Calculated properties

With r²SCAN+rVV10, we obtain for amorphous Si84Sr16 oxynitride with 74% N (remark: a learned potential made the glass) a high-frequency relative permittivity (ε_∞) of 3.59 and an ε(0) of 9.38.